Simulation summary

1T-HfSe2 [P-3m1], Sm on Hf's site, in the growth that favours it most | r²SCAN+rVV10 with HSE06 band edges | midgap formation energy: 0.84 eV